An O atom (bonded to 4 In; 3.46 Å from the defect) at interstitial H (charge -1; as a hydroxyl; nearest metals In at 2.4 Å, Ga at 2.4 Å, In at 2.6 Å, In at 2.6 Å and In at 3.1 Å) in indium gallium oxide (amorphous, 2 In per 1 Ga) was studied in LAK on r²SCAN geometries (remark: such values missed their lab check; a learned potential made the glass; metals trap two of the electrons, and in HSE06 such forms are almost never as stable as charge +1; includes a lasting rearrangement of the glass), where its quadrupole coupling C_Q of ¹⁷O equals 2.85 MHz.

An O atom (bonded to 2 In and 1 Zn at 1.92 to 2.12 Å) in indium zinc oxide (amorphous, 5 In per 1 Zn) (sample 5, generated by quenching, no defect introduced) was studied in LAK on r²SCAN geometries (remark: such values missed their lab check; a learned potential made the glass), where its quadrupole coupling C_Q of ¹⁷O equals 3.58 MHz.

Within LAK on r²SCAN geometries, an O atom (bonded to 4 In; 2.54 Å from the defect) at an O vacancy holding one H (charge -1; as H on metal; the missing O was bonded to 3 In; nearest metals In at 1.7 Å, In at 1.9 Å, In at 2.2 Å, In at 3.3 Å and In at 3.7 Å) in amorphous In-Zn oxide (In:Zn = 2:1) (remark: such values missed their lab check; a learned potential made the glass; it may ionize in a larger cell; metals trap two of the electrons, and in HSE06 such forms are almost never as stable as charge +1) is found to have a quadrupole coupling C_Q of ¹⁷O of 1.61 MHz.

Within r²SCAN with semicore states, an O atom (bonded to 1 In, 1 Ga and 2 Zn at 1.84 to 2.11 Å) in amorphous 5:1:6 indium-gallium-zinc oxide (sample 5, generated by quenching, no defect introduced) (remark: such values missed their lab check; a learned potential made the glass) is found to have a quadrupole coupling C_Q of ¹⁷O of 2.51 MHz.

An O atom (neighbours Ga at 1.88 Å (which has 4 O), Ga at 1.98 Å (4 O), Zn at 2.10 Å (4 O), In at 2.18 Å (5 O); 2.41 Å from the defect) at an O vacancy holding one H (charge +1; as H on metal; the missing O was bonded to 2 In, 1 Ga and 1 Zn; nearest metals Ga at 1.6 Å, Zn at 2.1 Å, In at 2.4 Å, In at 2.5 Å and Ga at 3.2 Å) in amorphous 4:1:1 indium-gallium-zinc oxide was studied in LAK on r²SCAN geometries (remark: such values missed their lab check; a learned potential made the glass), where its quadrupole coupling C_Q of ¹⁷O equals 1.74 MHz and its field-gradient asymmetry η equals 0.51.

An O atom (bonded to 4 Zn; to 1 In and 3 Zn without the defect; 2.85 Å from the defect) at interstitial H (charge -1; as a hydroxyl; nearest metals Zn at 2.4 Å, Zn at 2.4 Å, Zn at 2.7 Å, Zn at 2.7 Å and Zn at 3.0 Å) in indium zinc oxide (amorphous, 1 In per 5 Zn) was studied in LAK on r²SCAN geometries (remark: such values missed their lab check; a learned potential made the glass; it may ionize in a larger cell; metals trap two of the electrons, and in HSE06 such forms are almost never as stable as charge +1; includes a lasting rearrangement of the glass), where its quadrupole coupling C_Q of ¹⁷O equals 1.28 MHz.

Within r²SCAN with semicore states, an O atom (bonded to 2 Ga and 1 Zn at 1.82 to 1.96 Å) in amorphous In-Ga-Zn oxide (In:Ga:Zn = 1:3:2) (defect-free, quenched sample 8) (remark: such values missed their lab check; a learned potential made the glass) is found to have a quadrupole coupling C_Q of ¹⁷O of 5.36 MHz.

Within HSE06 on r²SCAN geometries, an O atom (bonded to 4 Zn; 3.07 Å from the defect) at an O vacancy holding one H (charge +1; as H on metal; the missing O was bonded to 1 Ga and 2 Zn; nearest metals Ga at 1.7 Å, Zn at 1.9 Å, Zn at 2.1 Å, Ga at 3.2 Å and Zn at 3.2 Å) in gallium zinc oxide (amorphous, 1 Ga per 5 Zn) (remark: such values missed their lab check; a learned potential made the glass) is found to have a quadrupole coupling C_Q of ¹⁷O of -2.04 MHz.

Within LAK on r²SCAN geometries, an O atom (bonded to 2 Ga and 1 Zn; 3.51 Å from the defect) at interstitial H (charge +1; as a hydroxyl; nearest metals Ga at 2.4 Å, Zn at 2.6 Å, Zn at 2.6 Å, Ga at 2.6 Å and Zn at 2.7 Å) in gallium zinc oxide (amorphous, 1 Ga per 1 Zn) (remark: such values missed their lab check; a learned potential made the glass) is found to have a quadrupole coupling C_Q of ¹⁷O of 5.05 MHz.

Within DFT-r2SCAN, an O atom (bonded to 1 In and 2 Zn; 3.84 Å from the defect) at an O vacancy (charge +2; the missing O was bonded to 2 In and 1 Zn; nearest metals Zn at 2.1 Å, In at 2.4 Å, In at 2.8 Å, Zn at 3.1 Å and Zn at 3.1 Å) in amorphous 2:1:3 indium-gallium-zinc oxide (remark: such values missed their lab check; a learned potential made the glass; includes a lasting rearrangement of the glass) is found to have a quadrupole coupling C_Q of ¹⁷O of 4.17 MHz and a field-gradient asymmetry η of 0.73.

Within r²SCAN with semicore states, an O atom (bonded to 3 Ga at 1.85 to 1.87 Å) in gallium zinc oxide (amorphous, 5 Ga per 1 Zn) (sample 6, generated by quenching, no defect introduced) (remark: such values missed their lab check; a learned potential made the glass) is found to have a quadrupole coupling C_Q of ¹⁷O of 4.66 MHz.

Within DFT-r2SCAN, an O atom (bonded to 1 In and 2 Zn; to 2 In and 2 Zn without the defect; 2.90 Å from the defect) at an O vacancy (charge 0; the missing O was bonded to 1 In and 2 Zn; nearest metals In at 1.2 Å, Zn at 1.8 Å, Zn at 1.8 Å, In at 3.4 Å and Zn at 3.5 Å) in indium zinc oxide (amorphous, 1 In per 1 Zn) (remark: such values missed their lab check; a learned potential made the glass) is found to have a quadrupole coupling C_Q of ¹⁷O of 3.59 MHz and a field-gradient asymmetry η of 0.45.